First-principles data

rutile GeO2 in P42/mnm, Pb substituting for Ge, 6.25% Pb / HSE06 / a 4.447 Å / cell parameter along the c axis 2.894 Å / mean dopant-site bond length (CN = 6) 2.077 Å / change in average atomic volume 2.862 %
CdSnO3 in Pnma, V substituting for Sn, 1 in 8 / r2SCAN / a 5.563 Å / unit cell dimension b 7.875 Å / cell parameter along the c axis 5.453 Å / mean dopant-site bond length (CN = 6) 1.973 Å / change in average atomic volume -1.449 %